At the r²SCAN level, Mo on the In site (Mo$_{\mathrm{In}}$) in zinc blende InSb in F-43m (1 in 16) shows a total magnetization of the cell of 1.074 μB and a maximum local spin moment of 0.843 μB.
According to PET-OMAD-S (machine-learned potential), Ta$_2$V$_2$C$_3$ (tantalum vanadium carbide) in C2/m has a B$_0$ of 237 GPa.
According to r²SCAN, the (101) surface of Ta$_4$VGe$_3$ (tantalum vanadium germanide) in I4/mcm (11.1 Å film) has a work function φ of 4.23 eV.
At the CAM-B3LYP level, ordered AlP$_{0.125}$As$_{0.875}$ in R3 shows a calculated widest band gap in the vicinity of the Fermi level of 3.726 eV and a calculated energy gap between occupied and unoccupied states of 3.726 eV.
According to r2SCAN+SOC, Nb on the Sc site (Nb$_{\mathrm{Sc}}$) in Sc-Pt-Ga compound ScPtGa in P-6m2 (1 in 12) (remark: doubtful: it includes the strain energy of another functional's geometry) has a substitution energy E$_{sub}$ of 1.30 eV.
At the SG4 level, Na substituting for Nb (site 1 of 2) in monoclinic Nb6C5 in C2/m (1 in 18) (remark: doubtful: it includes the strain energy of another functional's geometry) shows a substitution energy E$_{sub}$ of 4.23 eV.
At the revTPSS level, the (110) surface of AgBO$_2$ in I-42d (8.2 Å film) shows a conduction band minimum below the vacuum level of 4.11 eV.
At the PBEsol level, Br substituting for Te in CuZn2GaTe4 in I-42m (1 in 16) shows a substitution energy E$_{sub}$ of 0.49 eV.
According to HSEsol, the (11-20) surface of Pb$_2$SnSTe$_2$ in P-3m1 (8.8 Å film) has a calculated minimum vertical band gap of 1.336 eV.
At the r²SCAN level, ordered Ag$_2$CuAl$_{3.5}$In$_{0.5}$ in Pm (close pair) shows a minimum In–In separation of 2.911 Å.
At the WC level, the (110) surface of Y5Zn in P4/mmm (10.0 Å film) shows a work function φ of 2.21 eV.
At the WC level, the Ca-Ag-Cd-Ga compound Ca$_9$Ag$_{18}$CdGa$_{17}$ in I4mm shows an average DOS within approximately ±0.4 eV of the Fermi level of 0.484 states/eV per atom.